tetragonal As₂Zn (P4₃2₁2)
functional: r2SCAN
bulk modulus: 61 GPa
expt.: As2Zn (P21/c): bulk modulus = 56 GPa

rhombohedral S₂Ti (R3̄m), interstitial nitrogen atom
functional: a hydrogen-like model (on r2SCAN+rVV10's band mass)
remark: a hydrogen-like estimate
defect's acceptor level, above the valence-band top: 0.00 eV
defect's deepest level, from the nearer band edge: 0.00 eV

trigonal BaGe₄O₉ (P321)
functional: r2SCAN, quasi-harmonic to first order
mean linear thermal expansion at 300 K by r2SCAN: 5.2 10⁻⁶/K
mean linear thermal expansion from 300 to 1000 K by r2SCAN: 6.4 10⁻⁶/K
mean Grüneisen parameter at 300 K by r2SCAN: 0.67
thermal pressure coefficient at 300 K by r2SCAN: 1.50 MPa/K

orthorhombic Ni₅Si₂ (Cccm), interstitial fluorine atom
functional: r2SCAN
binding energy of one added F atom: 0.41 eV
volume that one added F atom takes up: 8.5 Å³
change of the cell's net moment with one F atom added: 0.00 μB

InGa2N3 (Cmc21)
functional: HSE06
complexity factor of the electrons in HSE06: 0.9
electron mass in HSE06, in the lightest direction: 0.17 mₑ
electron mass in HSE06, in the heaviest direction: 0.18 mₑ
least vertical distance from the electrons' band to the next, near its edge, in HSE06: 2.64 eV
assured complexity factor of the electrons in HSE06: 0.9
assured density-of-states mass of the electrons in HSE06: 0.17 mₑ

CaPbCl4 (C2/m)
functional: HSE06
calculated band gap: 4.63 eV

ScAl3N4 (Cm), interstitial C
functional: r2SCAN, against HSE06's band edges
defect's donor level, below the conduction-band bottom: 2.01 eV
defect's acceptor level, above the valence-band top: 3.02 eV
defect's deepest level, from the nearer band edge: 2.01 eV

cubic antiperovskite AsMg₃N, start: r²SCAN
functional: GW (G0W0 from r2SCAN)
calculated band gap: 2.68 eV